- tetragonal Ti-In-Al compound Ti3InAl2 [P4/mmm], niobium at the titanium position (NbTi) (next to 8 Al and 4 Ti), on 1 of 12 sublattice sites: TM (remark: doubtful: it includes the strain energy of another functional's geometry) ΔE_sub 0.13 eV
- tetragonal Ag-In compound AgIn5 [I4/mcm], cadmium at the indium position (CdIn) (9-fold site), on 1 of 20 sublattice sites: PBEsol ΔE_sub -0.07 eV
- cubic La-Y-Ru compound LaYRu4 [F-43m], cobalt at the ruthenium position (CoRu), on 1 of 16 sublattice sites: PET-OMat-S (machine-learned potential) ΔE_sub -0.03 eV
- monoclinic Nb-Mo-Al compound Nb6Mo5Al [C2/m], titanium at the niobium position (TiNb) (next to 2 Al, 6 Mo and 6 Nb), on 1 of 12 sublattice sites: HSE06 ΔE_sub 0.02 eV
- WMo3Se6Te2 [Cm], As substituting for Se (site 1 of 3), 1 in 12: vdW-DF3-opt1 ΔE_sub 1.33 eV
- rhombohedral PbSnS2 (lead tin sulfide) [R-3m], indium at the tin position (InSn), on 1 of 7 sublattice sites: r2SCAN ΔE_sub 0.04 eV
- tau-MnAl [P4/mmm], Cr substituting for Al, 1 in 16: PET-OMat-S (machine-learned potential) ΔE_sub 1.08 eV
- monoclinic Ba2BiNbO6 (barium bismuth niobium oxide) [C2/m], antimony at the bismuth position (SbBi), on 1 of 4 sublattice sites: PET-OMAD-S+D3(BJ) (machine-learned potential) ΔE_sub 0.06 eV
- WAl4 [Cm], Ge substituting for Al (site 2 of 7), 1 in 24: PBEsol ΔE_sub 0.22 eV
- rhombohedral MgZn6S7 (magnesium zinc sulfide) [R3m], arsenic at the sulfur position (AsS) (site 7 of 7), on 1 of 21 sublattice sites: LDA (remark: doubtful: it includes the strain energy of another functional's geometry) ΔE_sub 3.70 eV
- LaYAuZn [F-43m], Ag substituting for Au, 1 in 8: PBEsol ΔE_sub 0.99 eV
- monoclinic Rb2Ag4S3 (rubidium silver sulfide) [C2/m], arsenic at the sulfur position (AsS) (site 2 of 3), on 1 of 12 sublattice sites: PET-OMat-S (machine-learned potential) ΔE_sub 1.42 eV
- rhombohedral Al2 C5 Si2 Zr2 [R-3m], germanium at the carbon position (GeC) (4-fold site), on 1 of 15 sublattice sites: r2SCAN+D3(BJ) ΔE_sub 4.84 eV
- LaY2AlO6 [Pmn21], Lu substituting for La, 1 in 4: PBEsol ΔE_sub -0.35 eV
- rhombohedral GaAl6As7 (gallium aluminum arsenide) [R3], selenium at the arsenic position (SeAs) (site 1 of 3), on 1 of 28 sublattice sites: SevenNet-0 (machine-learned potential) ΔE_sub -0.34 eV
- Hg4ZnSeTe4 [I-4], Cd substituting for Hg, 1 in 12: LDA (remark: doubtful: it includes the strain energy of another functional's geometry) ΔE_sub -0.49 eV